According to HISS, Mg_Hf-V_O in baddeleyite-type hafnium(IV) oxide (O site, CN = 3 (Hf), d_avg = 2.08 Å, M = 0 μB (q = 0), 1 μB (q = -1), metastable at q = 0) (remark: such barriers missed their lab check, and real ones can be far lower) has a ΔEb for electron capture, q = 0 (classical, from potential energy curves along the configuration coordinate) of 0.02 eV and a non-radiative electron-capture barrier by Marcus theory, starting from charge state 0 of 0.01 eV.